Task: estimate the GW (G0W0@r2SCAN) result for AlB₄N₅ in No. 119 (-1% uniaxial strain along [110]).
Answer: computed minimum direct energy gap 5.356 eV